Simulation summary

1. Co3Zn (space group P-6m2): PBEsol mean atomic volume 11 Å³/atom
2. IrZnGa4 (space group I4/mcm, tetragonal), neutral Va_Zn, simulation box of 24 atoms: TM D(E) averaged from about 0.4 eV below to about 0.4 eV above E_F 0.410 states/eV per atom
3. LaCuS2 (space group P3m1, trigonal): r²SCAN computed minimum direct band gap 2.186 eV
4. α-NiMoO4 (space group C2/m), Si substituting for Ni (site 2 of 2), 1 in 4: DD-RSH-CAM (remark: doubtful) computed width of the largest electronic gap close to E_F 1.903 eV, computed energy gap between occupied and unoccupied states 1.682 eV, net μ_spin per cell 4 μ_B, largest local spin magnetic moment μ_spin 1.799 μ_B [experiment: undoped NiMoO4 (C2/m): band gap 2.0 eV]
5. YLuCu4O8 (space group I-4): HSE06 total magnetic moment per atom 0.1 Bohr magnetons per atom
6. BiTaO4 (space group P-1), Rh substituting for Ta (site 1 of 2), 1 in 4: r²SCAN substitutional energy 9.2 eV
7. HfTa2NbC4 (space group Pmm2, orthorhombic), neutral Va_Hf, simulation box of 32 atoms: HSE06 D(E) averaged from about 0.4 eV below to about 0.4 eV above E_F 0.223 states/eV per atom
8. Pb8Cd2SeS5Te4 (space group Cm): PBEsol (remark: doubtful) electron effective mass 0.19 mₑ
9. HfPt2S3Se3 (space group P3m1, trigonal), Bi_Se (site 2 of 3), 1 out of 12: HSEsol (remark: doubtful) net μ_spin per cell 0.002 μ_B, largest local spin magnetic moment μ_spin 0.002 μ_B
10. MgZr2Mo (space group P4/mmm, tetragonal), (110) slab, 4.8 Å thick: LDA computed E_g 0.0 eV
11. SrNi2As2O8 (space group R-3): PBEsol+DMFT largest long-lived d-shell local moment in the paramagnetic state 1.867 μ_B, largest instantaneous d-shell magnetic moment 1.904 μ_B
12. NaO (space group Immm), (010) surface, 4.8 Å film: LDA (remark: doubtful: it includes the strain energy of another functional's geometry) surface energy 0.5 J m⁻²